SevenNet-l3i5 (machine-learned potential) run on Mn3N (No. 182), -1.6% (10-10) biaxial strain finished: energy difference ΔE with respect to the unstrained lattice = 4.921 meV/atom, half-trace of the in-plane stress tensor (compression negative) = -4.686 GPa
DFT (LDA) run on La2RuAlO6 (R-3) finished: mean density of states in a window of roughly ±0.2 eV centred on EF = 0.504 states/eV per atom, spin polarization near the Fermi level = -69.67 %, maximum local spin moment = 0.613 μB
PET-OMat-S (machine-learned potential) run on CoCu2 (No. 164) (remark: without LO-TO splitting) finished: ω_max(Γ) = 244 cm^-1
DFT-r2SCAN run on Sc4ZrNi5 (P4/mmm) finished: mean density of states in a window of roughly ±0.2 eV centred on EF = 0.749 states/eV per atom